Simulation summary

Crystal, Space group, Theory, Result
C12H10Cl2N2, "P21/c, no. 14", r²SCAN+rVV10, energy above hull (E_hull) 293 meV atom⁻¹; energy of cohesion 4.98 eV per atom; ρ_calc 1.58 g/cm³
Ga2 Sb1 Ti5, "I4/mcm, no. 140", r2SCAN meta-GGA, worst-axis ρ0λ 24.4 ×10⁻¹⁶ Ω m²; spin polarization of the current 11 %